Calculated properties

1. gaseous WCl5(NMe3)⁻, triplet, anion of: pentachloro(trimethylamine)tungsten: r²SCAN-D4//ωB97X-D3(BJ) (remark: the singlet is spin-contaminated, so the true gap is probably about twice this) electronic energy of the singlet relative to the triplet 0.34 eV
2. gaseous Mo(NCMe)2, name: bis(acetonitrile)molybdenum: r²SCAN-D4//ωB97X-D3(BJ) (remark: the singlet is spin-contaminated, so the true gap is probably about twice this) electronic energy of the singlet relative to the triplet 0.25 eV
3. gaseous VCp(OH)⁺, triplet, cation of: (cyclopentadienyl)(hydroxo)vanadium: r²SCAN-D4//ωB97X-D3(BJ) (remark: the singlet is spin-contaminated, so the true gap is probably about twice this) electronic energy of the singlet relative to the triplet 0.12 eV